DFT results

PBEsol on HSE06 geometries gives Te on O's site in alpha-quartz SiO2 (P3221) (charge +1, spin 1/2, about C1 symmetry) a net unpaired spin on all oxygen atoms combined of 0.28 electrons, a net unpaired spin on all silicon atoms combined of 0.02 electrons and a net unpaired spin on all tellurium atoms combined of 0.71 electrons.
r2SCAN on HSE06 geometries predicts that an antimony atom occupying a tin lattice site neighboring a tin-site vacancy (SbSn–VSn) in rutile tin(IV) oxide (charge -2, spin 1/2, about C1 symmetry) (remark: not fully relaxed) has a net unpaired spin on all oxygen atoms combined of 1.02 electrons, a net unpaired spin on all antimony atoms combined of 0.00 electrons and a net unpaired spin on all tin atoms combined of -0.02 electrons.
HSE06 hybrid DFT gives a selenium atom occupying an oxygen lattice site (SeO) in monoclinic zirconium(IV) oxide (charge +1, spin 1/2, on the O site with 3 Zr at a mean 2.09 Å, about C1 symmetry) (remark: this charge is never the stable one) a net unpaired spin on all oxygen atoms combined of 0.42 electrons, a net unpaired spin on all selenium atoms combined of 0.54 electrons and a net unpaired spin on all zirconium atoms combined of 0.04 electrons.
DD-PBE0 on HSE06 geometries gives a silicon atom occupying an yttrium lattice site neighboring a zirconium atom occupying an yttrium lattice site (SiY–ZrY) in cubic yttrium sesquioxide (#206) (charge +1, spin 1/2, on the Y site with 6 O at a mean 2.28 Å and the Y site with 6 O at a mean 2.28 Å, about C1 symmetry) (remark: this charge is never the stable one) a net unpaired spin on all oxygen atoms combined of 0.34 electrons, a net unpaired spin on all silicon atoms combined of 0.01 electrons, a net unpaired spin on all yttrium atoms combined of 0.20 electrons and a net unpaired spin on all zirconium atoms combined of 0.45 electrons.